{"formula": "a-In27.7Hf10.2O62", "xc": "r2SCAN with HSE06's shift", "remark": "a learned potential made the glass", "refractive index at 633 nm": 2.104}
{"formula": "a-Si19.2Y10.8La6.1O63.8", "xc": "r2SCAN with HSE06's shift", "remark": "a learned potential made the glass", "refractive index at 633 nm": 1.753}
{"formula": "a-In33.3Zn8.3O58.3", "xc": "DFT-r2SCAN", "remark": "a learned potential made the glass", "static dielectric constant": 14.6}
{"formula": "amorphous germanium-arsenic-selenium (28 at.% Ge, 18 at.% As and 54 at.% Se)", "xc": "DFT-HSE06", "remark": "a learned potential made the glass", "calculated gap without tail states [eV]": 2.05}
{"formula": "a-Al35.7Ba5.3O58.9", "xc": "r2SCAN+rVV10", "remark": "a learned potential made the glass", "density [g/cm³]": 3.474, "Young's modulus [GPa]": 106, "mean coordination of the cations": 4.83, "mean bond length [Å]": 2.010, "formation energy [eV/atom]": -3.23}
{"formula": "a-SnZnHfGaOx (Sn:Zn:Hf:Ga = 58:22:14:6)", "xc": "r2SCAN+rVV10", "remark": "a learned potential made the glass", "density [g/cm³]": 6.834, "Young's modulus [GPa]": 130, "mean coordination of the cations": 5.54, "mean bond length [Å]": 2.053, "formation energy [eV/atom]": -2.03}
{"formula": "amorphous Si20In12Te68", "xc": "r2SCAN with HSE06's shift", "remark": "a learned potential made the glass", "refractive index at 1550 nm": 3.287}
{"formula": "amorphous Al55Si36Y9 oxide", "xc": "DFT-HSE06", "remark": "a learned potential made the glass", "calculated gap with tail states [eV]": 5.57}
{"formula": "a-Hf25.1Y6.5Ti2.8O65.6", "xc": "r2SCAN with HSE06's shift", "remark": "a learned potential made the glass", "calculated Tauc gap [eV]": 4.35, "refractive index at 633 nm": 2.100}
{"formula": "amorphous Ge36Sn14S31Te19", "xc": "r2SCAN with HSE06's shift", "remark": "a learned potential made the glass", "refractive index at 1550 nm": 4.146}
{"formula": "iron-zirconium-phosphorus metallic glass (61 at.% Fe, 20 at.% Zr and 19 at.% P)", "xc": "DFT-r2SCAN", "remark": "a learned potential made the glass", "density [g/cm³]": 6.863, "mean coordination": 11.9, "mean bond length [Å]": 2.704, "formation energy [eV/atom]": -0.302}
{"formula": "a-Hf29Si2.7Al2O66.3", "xc": "DFT-r2SCAN", "remark": "a learned potential made the glass", "static dielectric constant": 16.7}
{"formula": "amorphous Sn66Ga19Zr15 oxide", "xc": "DFT-r2SCAN", "remark": "a learned potential made the glass", "static dielectric constant": 16.7}
{"formula": "a-Al29.9Hf8.4O61.7", "xc": "r2SCAN+rVV10", "remark": "a learned potential made the glass", "density [g/cm³]": 4.892, "Young's modulus [GPa]": 151, "mean coordination of the cations": 4.97, "mean bond length [Å]": 1.891, "formation energy [eV/atom]": -3.34}
{"formula": "amorphous germanium-selenium-sulfur (7 at.% Ge, 69 at.% Se and 24 at.% S)", "xc": "r2SCAN with HSE06's shift", "remark": "a learned potential made the glass", "refractive index at 1550 nm": 2.428}
{"formula": "a-Bi5.8Te28.5O65.7", "xc": "r2SCAN with HSE06's shift", "remark": "a learned potential made the glass", "calculated Tauc gap [eV]": 3.68, "refractive index at 633 nm": 2.178}
{"formula": "W8HfTa metallic glass", "xc": "DFT-r2SCAN", "remark": "a learned potential made the glass", "density [g/cm³]": 17.69, "mean coordination": 12.8, "mean bond length [Å]": 2.925, "formation energy [eV/atom]": 0.313}
{"formula": "a-Ta12Al11.6Hf9.7O66.7", "xc": "DFT-r2SCAN", "remark": "a learned potential made the glass", "static dielectric constant": 14.3}
{"formula": "amorphous silicon-tellurium-selenium (13 at.% Si, 37 at.% Te and 50 at.% Se)", "xc": "r2SCAN+rVV10", "remark": "a learned potential made the glass", "density [g/cm³]": 4.556, "Young's modulus [GPa]": 15.1, "mean coordination": 2.31, "mean bond length [Å]": 2.482, "formation energy [eV/atom]": -0.0879}
{"formula": "a-Zn18.6Sn13Zr7.9O60.5", "xc": "DFT-r2SCAN", "remark": "a learned potential made the glass", "static dielectric constant": 16.1}
{"formula": "amorphous Co78P11Si11", "xc": "DFT-r2SCAN", "remark": "a learned potential made the glass", "density [g/cm³]": 7.972, "mean coordination": 12.1, "mean bond length [Å]": 2.490, "formation energy [eV/atom]": -0.106}
{"formula": "a-Si19.8B10.7Na9.1O60.3", "xc": "r2SCAN+rVV10", "remark": "a learned potential made the glass", "density [g/cm³]": 2.215, "Young's modulus [GPa]": 45.0, "mean coordination of the cations": 4.08, "mean bond length [Å]": 1.817, "formation energy [eV/atom]": -2.74}
{"formula": "a-Ta23.8Al6.7O69.5", "xc": "r2SCAN+rVV10", "remark": "a learned potential made the glass", "density [g/cm³]": 6.798, "Young's modulus [GPa]": 86.5, "mean coordination of the cations": 5.27, "mean bond length [Å]": 1.921, "formation energy [eV/atom]": -3.04}
{"formula": "amorphous Hf70Mg30 oxide", "xc": "DFT-r2SCAN", "remark": "a learned potential made the glass", "static dielectric constant": 16.9}
{"formula": "amorphous germanium-tellurium-sulfur (44 at.% Ge, 24 at.% Te and 32 at.% S)", "xc": "r2SCAN+rVV10", "remark": "a learned potential made the glass", "density [g/cm³]": 4.397, "Young's modulus [GPa]": 26.7, "mean coordination": 2.85, "mean bond length [Å]": 2.472, "formation energy [eV/atom]": -0.0958}
{"formula": "cobalt-yttrium-zirconium metallic glass (67 at.% Co, 19 at.% Y and 14 at.% Zr)", "xc": "DFT-r2SCAN", "remark": "a learned potential made the glass", "density [g/cm³]": 7.125, "mean bond length [Å]": 2.808, "formation energy [eV/atom]": -0.0181}
{"formula": "a-Si17.7Y12.9P4.2O65.2", "xc": "DFT-r2SCAN", "remark": "a learned potential made the glass", "static dielectric constant": 8.28}
{"formula": "amorphous Ge44Sb21S23Se12", "xc": "r2SCAN with HSE06's shift", "remark": "a learned potential made the glass; this method failed a lab check: Tauc gap, between like materials", "calculated Tauc gap [eV]": 0.555}
{"formula": "amorphous Zr62Hf38 oxynitride with 20% N", "xc": "DFT-r2SCAN", "remark": "a learned potential made the glass", "static dielectric constant": 24.7}
{"formula": "a-In25.7Ga11Zn4.1O59.2", "xc": "DFT-r2SCAN", "remark": "a learned potential made the glass", "static dielectric constant": 15.7}
{"formula": "amorphous silicon-carbon-nitrogen-oxygen (34 at.% Si, 28 at.% C, 29 at.% N and 9 at.% O, 2.773 g/cc)", "xc": "r2SCAN+rVV10", "remark": "a learned potential made the glass", "Young's modulus [GPa]": 215, "mean coordination": 3.28, "mean bond length [Å]": 1.713, "formation energy [eV/atom]": -0.684, "pressure [GPa]": -1.5}
{"formula": "a-La19.4Si17.2O63.4", "xc": "DFT-r2SCAN", "remark": "a learned potential made the glass", "static dielectric constant": 14.9}